monoclinic hafnia, S–vacancy complex (S_O–Va_O), charge +1, spin 1/2, on the O site with 3 Hf at a mean 2.08 Å and the O site with 3 Hf at a mean 2.08 Å, about C1 symmetry, nucleus: Hf with 7 O at 2.04 to 2.24 Å, 3.89 Å from the atom with the most spin by DD-PBE0 on HSE06 geometries => Voronoi atomic spin population ρ 0.006 electrons
4H-silicon carbide, vanadium-for-Si substitution adjacent to a native C interstitial, 4H polytype, charge +1, spin 1, on the quasi-cubic site of Si, about C3v symmetry, nucleus: C with 1 C at 1.32 Å and 1 V at 1.75 Å, part of the defect, 1.75 Å from the atom with the most spin by r²SCAN on HSE06 geometries (remark: the ground state is unsure) => Voronoi atomic spin population ρ 0.435 electrons